Computed values

C8H18As2O4 [C2/m, no. 12], P = 2 GPa; r2SCAN+D4; hole mass (harmonic mean over directions) 3.364 m_e
ScBN2 [P3m1, no. 156]; rMS-RPBEl; hole mass (harmonic mean over directions) 1.229 m_e
C4H10N4S2 [P-1, no. 2], P = 4 GPa; HSE06+D3 (remark: doubtful); hole mass (harmonic mean over directions) 2.271 m_e
Li2CeN2 [P-3m1]; r2SCAN; hole mass (harmonic mean over directions) 0.992 m_e
lutetium tantalate (LuTaO4) [Cmc2_1, no. 36], uniaxially strained by +1% along [001]; TASK; hole mass (harmonic mean over directions) 1.833 m_e
ordered Al0.5Ga0.5S [Cm, no. 8]; TASK; hole mass (harmonic mean over directions) 0.809 m_e
C6H4BrNO [P2_1, no. 4]; r2SCAN+D4; hole mass (harmonic mean over directions) 3.753 m_e
chalcopyrite magnesium silicon phosphide, uniaxially strained by -3% along [110]; PBEsol; hole mass (harmonic mean over directions) 0.349 m_e; energy relative to the unstrained cell 4.420 meV/atom; uniaxial stress, positive in tension -2.291 GPa
LaAlF6 (lanthanum aluminum fluoride) [Fm-3m, no. 225], uniaxially strained by +1% along [110]; HSE06 (remark: doubtful); hole mass (harmonic mean over directions) 5.843 m_e
BaSrScBiO6 [R3, no. 146]; PBEsol (remark: doubtful); hole mass (harmonic mean over directions) 3.085 m_e
palmierite-type Ba3Nb2O8 [R-3m, no. 166], -1% isotropic strain within the (0001) plane; r2SCAN; hole mass (harmonic mean over directions) 2.114 m_e; energy relative to the unstrained cell 1.407 meV/atom; mean in-plane stress, positive in tension -1.044 GPa
SbGaO3 [P4mm, no. 99]; vdW-DF; hole mass (harmonic mean over directions) 0.597 m_e
PbZn5Se6 (lead zinc selenide) [P3m1, no. 156], using the PbZn5S6 cell parameters; PBEsol (remark: doubtful: the gap is so narrow that the bands may be inverted); hole mass (harmonic mean over directions) 0.456 m_e
Na2CdZnF6 [Fm-3m]; r2SCAN (remark: doubtful); hole mass (harmonic mean over directions) 1.067 m_e
C4H12Br4FeAs [F-43m, no. 216], P = 3 GPa; HSE06+D3; hole mass (harmonic mean over directions) 0.799 m_e; largest spin moment on one atom 3.919 μB
Pb2AlBiO6 (lead aluminum bismuth oxide) [Fm-3m, no. 225]; PBEsol (remark: doubtful); hole mass (harmonic mean over directions) 1.362 m_e
Cu2GaAlO4 [P-3m1], +1.6% biaxial strain in the (0001) plane; r2SCAN (remark: doubtful: two programs disagree under PBEsol); hole mass (harmonic mean over directions) 3.852 m_e
C4H5N3O2 [P1, no. 1], P = 6 GPa; vdW-DF-cx; hole mass (harmonic mean over directions) 1.504 m_e
C10H15N3O8 [P1, no. 1]; LDA (remark: doubtful); hole mass (harmonic mean over directions) 3.187 m_e
NaCu2VSe4 (sodium copper vanadium selenide) [P-42m, no. 111]; vdW-DF3-opt1 (remark: doubtful); hole mass (harmonic mean over directions) 0.666 m_e
HfSn3O8 [C2/m]; PBEsol; hole mass (harmonic mean over directions) 1.537 m_e
O [C2/m], at 3 GPa; rev-vdW-DF2 (remark: doubtful); hole mass (harmonic mean over directions) 1.355 m_e
InGaS3 (indium gallium sulfide) [Cmc2_1, no. 36], uniaxially strained by -1% along [001]; r2SCAN+D3(BJ); hole mass (harmonic mean over directions) 0.811 m_e; energy relative to the unstrained cell 0.870 meV/atom; uniaxial stress, positive in tension -1.201 GPa
AlGa2N2P [Imm2]; r2SCAN; hole mass (harmonic mean over directions) 0.440 m_e